formula, space group, theory, average volume per atom [Å³ per atom]
NbV₂Si, #40, DFT (r2SCAN), 14.1